Crystal; Theory; Remark; Result
gas-phase protolysis Ir(CH2CHCHCH2)Cp + HCOOH → Ir(CH2CHCHCH2)(HCOO) + CpH; r2SCAN-D4//ωB97X-D3(BJ); the same calculation in ωB97M-V missed its lab check on transition metals' reaction enthalpies; 298 K reaction enthalpy 107.5 kJ mol⁻¹
exchange reaction TaH(CH₃)₃Cl(g) + BH₃(g) → TaH₂(CH₃)₃(g) + BH₂Cl(g); r2SCAN-D4//ωB97X-D3(BJ); not checked against measurements; 298 K reaction enthalpy 80.0 kJ mol⁻¹
gas-phase ligand exchange Ti(N(CH3)2)2Cl2 + Al(CH3)3 → Ti(N(CH3)2)2(CH3)Cl + Al(CH3)2Cl; PW6B95-D3(BJ)//ωB97X-D3(BJ); not checked against measurements; 298 K reaction enthalpy 22.6 kJ mol⁻¹
the gas-phase protolysis InH2F + H2 → InH3 + HF; CCSD(T)//ωB97X-D3(BJ); -; 298 K reaction enthalpy 65.1 kJ mol⁻¹
the gas-phase ligand exchange GaH2(CH3) + BH3 → GaH3 + BH2CH3; PW6B95-D3(BJ)//ωB97X-D3(BJ); not checked against measurements; 298 K reaction enthalpy -24.3 kJ mol⁻¹
exchange reaction MoH₃Cl(g) + SiH₄(g) → MoH₄(g) + SiH₃Cl(g); PBE0-D3(BJ)//ωB97X-D3(BJ); not checked against measurements; 298 K reaction enthalpy 72.0 kJ mol⁻¹
the gas-phase ligand exchange Hf(C2H5)2F2 + Zn(C2H5)2 → Hf(C2H5)3F + Zn(C2H5)F; PW6B95-D3(BJ)//ωB97X-D3(BJ); not checked against measurements; 298 K reaction enthalpy 118.1 kJ mol⁻¹
gas-phase formation of TiH₃Br and HBr from TiH₂Br₂ and H₂ by protonolysis; PBE0-D3(BJ)//ωB97X-D3(BJ); the same calculation in ωB97M-V missed its lab check on transition metals' reaction enthalpies; 298 K reaction enthalpy 197.0 kJ mol⁻¹
gas-phase formation of GeHI₃ and H₂ from GeH₂I₂ and HI by protonolysis; CCSD(T)//ωB97X-D3(BJ); -; 298 K reaction enthalpy -64.0 kJ mol⁻¹
oxidative addition Ru(CO)₃(g) + HBr(g) → RuHBr(CO)₃(g); ωB97M-V//ωB97X-D3(BJ); this method missed its lab check on transition metals' reaction enthalpies; "298 K reaction enthalpy -234.7 kJ mol⁻¹; reaction Gibbs energy Δ_rG at 100 °C and 1 bar -178.2 kJ mol⁻¹; reaction Gibbs energy Δ_rG at 200 °C and 1 bar -162.5 kJ mol⁻¹; reaction Gibbs energy Δ_rG at 300 °C and 1 bar -146.8 kJ mol⁻¹; reaction Gibbs energy Δ_rG at 400 °C and 1 bar -131.1 kJ mol⁻¹"
exchange reaction AlH(CH₃)₂(g) + SiF₄(g) → AlH(CH₃)F(g) + SiF₃CH₃(g); CCSD(T)//ωB97X-D3(BJ); not checked against measurements; 298 K reaction enthalpy -64.5 kJ mol⁻¹
gas-phase formation of Al(NH₂)₃ and HF from Al(NH₂)₂F and NH₃ by protonolysis; r2SCAN-D4//ωB97X-D3(BJ); -; 298 K reaction enthalpy 106.5 kJ mol⁻¹
gas-phase silylation reaction HfI₄ + SiHCl₃ → Hf(SiCl₃)I₃ + HI; ωB97M-V//ωB97X-D3(BJ); "not checked against measurements; an atom bridges the metal and another atom in the product"; "298 K reaction enthalpy 173.2 kJ mol⁻¹; reaction Gibbs energy Δ_rG at 100 °C and 1 bar 172.8 kJ mol⁻¹; reaction Gibbs energy Δ_rG at 200 °C and 1 bar 173.2 kJ mol⁻¹; reaction Gibbs energy Δ_rG at 300 °C and 1 bar 173.6 kJ mol⁻¹; reaction Gibbs energy Δ_rG at 400 °C and 1 bar 174.0 kJ mol⁻¹"
oxidative addition RhH(PF₃)₃(g) + NH₃(g) → RhH₂(NH₂)(PF₃)₃(g); PBE0-D3(BJ)//ωB97X-D3(BJ); "the same calculation in ωB97M-V missed its lab check on transition metals' reaction enthalpies; a species has a lower, rearranged form; a species is a high-lying triplet, not what would really form"; 298 K reaction enthalpy 254.4 kJ mol⁻¹
protolysis CoCl₂ + (CH₃)₃CNH₂ → Co((CH₃)₃CNH)Cl + HCl (gas phase); r2SCAN-D4//ωB97X-D3(BJ); the same calculation in ωB97M-V missed its lab check on transition metals' reaction enthalpies; 298 K reaction enthalpy 68.9 kJ mol⁻¹
gas-phase abstraction WH2Cp2 + Br → WHCp2 + HBr; PW6B95-D3(BJ)//ωB97X-D3(BJ); "the same calculation in ωB97M-V missed its lab check on transition metals' reaction enthalpies; strong spin-orbit coupling is left out"; 298 K reaction enthalpy -56.3 kJ mol⁻¹